ferroelectric orthorhombic HfO₂, vacancy–vacancy defect pair (V(O)–V(O)), charge +1, spin 1/2, on the O site with 3 Hf at a mean 2.10 Å and the O site with 4 Hf at a mean 2.18 Å, about C1 symmetry, nucleus: Hf with 6 O at 2.03 to 2.20 Å, 5.12 Å from the atom with the most spin by HSE06 (remark: hardly checked against measurements for such a metal; the electron may be partly the host's own; the orbital term is left out, and may be large; the isotropic part lacks core polarization) -> principal ¹⁷⁷Hf hyperfine value (smallest in size) 14.0 MHz, principal ¹⁷⁷Hf hyperfine value (middle in size) 14.3 MHz, principal ¹⁷⁷Hf hyperfine value (largest in size) 18.1 MHz